Computed values

## (212) twin boundary in rutile TiO2
PBEsol results
remark: from thin grains and few k-points, so it can be tenths of an eV off; the two grains' band edges are offset, which narrows the gap; may depend on the cell's size
calculated band-gap energy: 1.95 eV

## GaAs (#216), in shear on (001) along [100], other stresses relaxed
r2SCAN results
remark: on a coarse k-mesh that may miss the band edges
Eg at σ_max(r2SCAN): 0.00 eV

## Ge (#227), under a constant hydrostatic pressure of 4 GPa, in tension along [100], other stresses relaxed, stress and strain counted from the hydrostatic state
r2SCAN results
remark: on a k-mesh that may miss the band edges
calculated bandgap under a tensile strain of 27.5%: 0.00 eV

## AlN (#186), ordered substitutional alloy with Si occupying 1/8 of the Al sites, wurtzite structure, neutral Al7SiN8 cell of symmetry P3m1, in tension along [0001], other stresses relaxed
HSE06 on r2SCAN geometries results
remark: on a coarse k-mesh that may miss the band edges
E_LUMO − E_HOMO at the r²SCAN σ_max (0 in case of carrier doping by the impurity): 0.00 eV

## Σ3 (441)/(225)[11̄0] asymmetric tilt boundary in a diamond-cubic Si bicrystal
r2SCAN results
remark: from thin grains and few k-points, so it can be tenths of an eV off; the two grains' band edges are offset, which narrows the gap
calculated band-gap energy: 0.00 eV

## Σ3 (112)[1-10] symmetric tilt grain boundary in rock-salt MgO
HSE06 results
remark: from thin grains and few k-points, so it can be tenths of an eV off
calculated band-gap energy: 5.07 eV
E_HOMO − E_VBM,bulk: 0.21 eV
lowest empty level referenced to the bulk CBM: -1.25 eV

## InP (#216), in biaxial tension in (110), equal strains in the plane, free along its normal
HSE06 on r2SCAN geometries results
remark: on a coarse k-mesh that may miss the band edges
Eg at σ_max(r2SCAN): 0.17 eV

## C (#227), in shear on (001) along [100], other stresses relaxed
HSE06 on r2SCAN geometries results
remark: past the first instability in r2SCAN; on a coarse k-mesh that may miss the band edges
Eg at σ_max(r2SCAN): 0.00 eV